compound & symmetry & case & functional & remark & result \\
\hline
freestanding (100)-oriented tetragonal HfO2 (P42/nmc) thin film with a thickness of 8 cation layers & - & O exchanged for NH on both surfaces at 1 per 37 Å² each, indexed to lattice parameters 3.6, 3.6 and 5.2 Å & r2SCAN on r2SCAN+rVV10 geometries & not checked against measurements & bulk energy difference ΔE, parent phase minus monoclinic (P21/c) phase 147.5 meV per cation \\
aqueous conversion of [MoO2(C6H5O)(OH)(H2O)2] (distorted octahedral, singlet, ligand bound by 1 phenolic O) to [MoO2(C6H5O)(OH)] (tetrahedral, singlet, ligand bound by 1 phenolic O) & - & balanced by liquid water; ligand, in any protonation state: phenolate & r2SCAN-D4/SMD//B3LYP-D4 with no outer waters & not checked against measurements & standard Gibbs free energy change at 25 °C 1.6 kJ mol⁻¹ \\
Mo2OsB2 & Pnnm & r2SCAN structure, axes c < a < b & HSE & - & Sharvin conductance per unit area through the (001) plane 0.730 ×10¹⁵ S/m²; Sharvin conductance per unit area through the (100) plane 0.492 ×10¹⁵ S/m²; Sharvin conductance per unit area through the (010) plane 0.588 ×10¹⁵ S/m²; Sharvin conductance per unit area through the (110) plane 0.529 ×10¹⁵ S/m²; Sharvin conductance per unit area through the (101) plane 0.687 ×10¹⁵ S/m²; Sharvin conductance per unit area through the (011) plane 0.714 ×10¹⁵ S/m² \\
the reaction AlH(Me-amd)* → AlH* + Me-amd* on Al/Sc-terminated Al3Sc(111) & - & Me-amd: N,N'-dimethylacetamidinate & rev-vdW-DF2 & this method puts whole depositions too far uphill & reaction energy relative to isolated adsorbed species, without coadsorbate interactions 0.22 eV \\
PbS & Fm-3m & brittle cleavage parallel to the (100) crystallographic plane, cleavage across an interplanar gap of 2.99 Å, exposing Pb and S atoms on each side & r²SCAN & not checked against measurements; may depend on the slab's thickness & ideal work of separation to form two surfaces relaxed with (1×1) periodicity 0.462 J/m^2 \\
gaseous AlCl(AsH3) & - & name: (arsine)chloroaluminium & r2SCAN-D4//ωB97X-D3(BJ) & not checked against measurements & vertical ionization energy 8.16 eV; adiabatic IP 7.41 eV; electron affinity E(optimized neutral) − E(optimized anion) 0.54 eV; anion VDE 0.77 eV \\
m-ZrO2 (-111) slab in vacuum (P21/c, 6 cation layers) & - & bare, doped with 1 Al for Zr and 1 interstitial H per 44 Å² cell, dopants in the outermost cation layer & r2SCAN+rVV10 & not checked against measurements & avg. effective CN of Al 4.9; average length of the bonds formed by aluminum 1.874 angstrom; average atoms-in-molecules (AIM) charge on aluminum 2.50 e; shortest d(Al–H) 4.15 angstrom; mean bond-vector change far from the dopant atoms 0.02 angstrom \\
alpha-N4Si3 & - & argon interstitial & r2SCAN with HSE06 band edges & the carriers may be the host's own; a lower state may be missing & most positive stable charge state 0.00 e \\